Computed values

Q: What does r²SCAN+U give for Li16Mn7TiTe8O48 in R3?
A: The largest atomic moment is 2.63 μB, the magnetisation is 0.32 T and the lead of parallel spins over the best other order is 2 meV per magnetic atom.

Task: estimate the DFT (r2SCAN) result for Gd7InNb8O32 in C2 (remark: the magnetic order is undecided).
Answer: largest atomic moment 6.88 μB, magnetisation 0.14 T and lead of parallel spins over the best other order -1 meV per magnetic atom

Q: What does DFT (r2SCAN) give for LaScSb in I4/mmm?
A: The largest atomic moment is 0.66 μB, the magnetisation is 0.24 T, the size of the spin polarisation at Fermi level is 28 % and the lead of parallel spins over the best other order is 7 meV per magnetic atom.

Task: estimate the DFT (r2SCAN) result for Ag16Hg7RuSi8O32 in P1 (remark: the magnetic order is undecided).
Answer: largest atomic moment 1.71 μB, magnetisation 0.04 T, size of the spin polarisation at Fermi level 1 % and lead of parallel spins over the best other order 0.0 meV per magnetic atom

Task: estimate the DFT (r2SCAN) result for GaCr4Te8 in F-43m.
Answer: largest atomic moment 3.12 μB, magnetisation 0.36 T, size of the spin polarisation at Fermi level 65 % and lead of parallel spins over the best other order 9 meV per magnetic atom

Task: estimate the DFT (r2SCAN) result for Ba2MnO4 in I4/mmm.
Answer: largest atomic moment 2.47 μB, magnetisation 0.00 T and lead of parallel spins over the best other order -46 meV per magnetic atom

Q: What does DFT (r2SCAN) give for Gd3AsS2 in P-3m1?
A: The largest atomic moment is 7.04 μB, the magnetisation is 0.00 T, the size of the spin polarisation at Fermi level is 0.00 % and the lead of parallel spins over the best other order is -34 meV per magnetic atom.

Task: estimate the DFT (r2SCAN) result for Sc4ZrV23Ge24 in C2.
Answer: largest atomic moment 0.43 μB, magnetisation 0.00 T and size of the spin polarisation at Fermi level 2 %

Task: estimate the DFT (r2SCAN) result for BaCrReO6 in P312.
Answer: largest atomic moment 2.31 μB, magnetisation 0.00 T and lead of parallel spins over the best other order -6 meV per magnetic atom

Task: estimate the r²SCAN+U result for KCr(PO4)F in Pna21 (remark: the magnetic order is undecided).
Answer: largest atomic moment 2.43 μB, magnetisation 0.33 T and lead of parallel spins over the best other order 0.0 meV per magnetic atom

Task: estimate the DFT (r2SCAN) result for PuIn5 in Cmmm.
Answer: largest atomic moment 5.38 μB, magnetisation 0.00 T, size of the spin polarisation at Fermi level 0.00 % and lead of parallel spins over the best other order -46 meV per magnetic atom

Q: What does r²SCAN+rVV10 give for NiAsS3 in C2/m?
A: The largest atomic moment is 1.38 μB, the magnetisation is 0.00 T and the lead of parallel spins over the best other order is -34 meV per magnetic atom.

Q: What does r²SCAN+U give for Ca8YCr7F40 in P-1 (remark: the magnetic order is undecided)?
A: The largest atomic moment is 2.39 μB, the magnetisation is 0.04 T and the lead of parallel spins over the best other order is -1 meV per magnetic atom.

Task: estimate the r²SCAN+rVV10 result for Y4Mg3Co2 in P2/m.
Answer: largest atomic moment 1.28 μB, magnetisation 0.00 T, size of the spin polarisation at Fermi level 0.00 % and lead of parallel spins over the best other order -4 meV per magnetic atom

Task: estimate the DFT (r2SCAN) result for MnZn2Ga in P4/mmm (remark: the magnetic order is undecided).
Answer: largest atomic moment 3.42 μB, magnetisation 0.65 T, size of the spin polarisation at Fermi level 14 % and lead of parallel spins over the best other order 3 meV per magnetic atom

Q: What does DFT (r2SCAN) give for Y15MnO16(O2)8 in Cm (remark: the magnetic order is undecided)?
A: The largest atomic moment is 3.30 μB, the magnetisation is 0.08 T and the lead of parallel spins over the best other order is 0.0 meV per magnetic atom.

Task: estimate the r²SCAN+U+rVV10 result for Gd2Mo3O12 in C2/c (remark: the magnetic order is undecided).
Answer: largest atomic moment 6.88 μB, magnetisation 0.71 T and lead of parallel spins over the best other order 0.0 meV per magnetic atom

Task: estimate the DFT (r2SCAN) result for URh2Sn in Pnma.
Answer: largest atomic moment 1.83 μB, magnetisation 0.00 T, size of the spin polarisation at Fermi level 0.00 % and lead of parallel spins over the best other order -4 meV per magnetic atom

Q: What does r²SCAN+U give for Mn3OF5 in C2/m?
A: The largest atomic moment is 4.25 μB, the magnetisation is 0.00 T and the lead of parallel spins over the best other order is -13 meV per magnetic atom.

Q: What does r²SCAN+rVV10 give for Y2GaTe in Cmcm?
A: The largest atomic moment is 0.04 μB, the magnetisation is 0.02 T and the size of the spin polarisation at Fermi level is 6 %.

Task: estimate the DFT (r2SCAN) result for VFeCo4Ga2 in R-3m (remark: the magnetic order is undecided).
Answer: largest atomic moment 3.08 μB, magnetisation 0.00 T, size of the spin polarisation at Fermi level 0.00 % and lead of parallel spins over the best other order -1 meV per magnetic atom

Task: estimate the r²SCAN+U result for Rb7Na4PbCe4F24 in P2 (remark: the magnetic order is undecided).
Answer: largest atomic moment 0.93 μB, magnetisation 0.05 T and lead of parallel spins over the best other order 0.0 meV per magnetic atom

Task: estimate the DFT (r2SCAN) result for PrMnGe in P4/nmm (remark: 4f moments left out).
Answer: largest atomic moment 3.93 μB, magnetisation 0.00 T, size of the spin polarisation at Fermi level 0.00 % and lead of parallel spins over the best other order -172 meV per magnetic atom

Task: estimate the hybrid DFT (HSE06) result for Mo4O11 in Pnma.
Answer: largest atomic moment 0.15 μB and magnetisation 0.02 T

Q: What does DFT (r2SCAN) give for Fe2Co2Al in R-3m?
A: The largest atomic moment is 2.93 μB, the magnetisation is 1.61 T, the size of the spin polarisation at Fermi level is 0.00 % and the lead of parallel spins over the best other order is 119 meV per magnetic atom.

Task: estimate the DFT (r2SCAN) result for Fe4Co8Ga3Ge in R-3m.
Answer: largest atomic moment 2.99 μB, magnetisation 1.35 T, size of the spin polarisation at Fermi level 40 % and lead of parallel spins over the best other order 92 meV per magnetic atom

Task: estimate the r²SCAN+rVV10 result for CaScSb in P4/nmm (remark: the magnetic order is undecided).
Answer: largest atomic moment 0.42 μB, magnetisation 0.00 T, size of the spin polarisation at Fermi level 0.00 % and lead of parallel spins over the best other order -2 meV per magnetic atom

Q: What does DFT (r2SCAN) give for CuMg4O5 in I4/mmm (remark: the magnetic order is undecided)?
A: The largest atomic moment is 0.65 μB, the magnetisation is 0.13 T, the size of the spin polarisation at Fermi level is 100 % and the lead of parallel spins over the best other order is 0.0 meV per magnetic atom.

Task: estimate the r²SCAN+rVV10 result for La6BiS4 in Cmcm.
Answer: largest atomic moment 0.10 μB, magnetisation 0.00 T, size of the spin polarisation at Fermi level 0.00 % and lead of parallel spins over the best other order -11 meV per magnetic atom

Q: What does DFT (r2SCAN) give for TiNi2Rh in P4/mmm?
A: The largest atomic moment is 0.42 μB, the magnetisation is 0.17 T, the size of the spin polarisation at Fermi level is 58 % and the lead of parallel spins over the best other order is 23 meV per magnetic atom.

Task: estimate the DFT (r2SCAN) result for Mn2Ni5Si in P4/mmm.
Answer: largest atomic moment 3.61 μB, magnetisation 0.05 T, size of the spin polarisation at Fermi level 10 % and lead of parallel spins over the best other order -166 meV per magnetic atom

Q: What does r²SCAN+rVV10 give for La5Bi2Sb2 in Cmce (remark: the magnetic order is undecided)?
A: The largest atomic moment is 0.27 μB, the magnetisation is 0.08 T, the size of the spin polarisation at Fermi level is 2 % and the lead of parallel spins over the best other order is 1 meV per magnetic atom.